First-principles data

beta-Si3N4 (P63/m, hexagonal), B(Si)-C(Si), charge +1, spin 1, about Cs symmetry, nucleus: N with 3 Si at 1.73 to 1.75 Å, 2.79 Å from the atom with the most spin, mean of 2 alike; HSE06; ¹⁴N isotropic hyperfine coupling constant 2.40 MHz; nitrogen-14 anisotropic hyperfine parameter (A∥ − a)/2 1.68 MHz; quadrupolar coupling constant CQ for nitrogen-14 -1.97 MHz; electric field gradient asymmetry parameter 0.23; ∫(ρ↑ − ρ↓) dV over the atom's Voronoi cell 0.053 electrons; spin-up minus spin-down s occupation in the atom's PAW sphere 0.002 electrons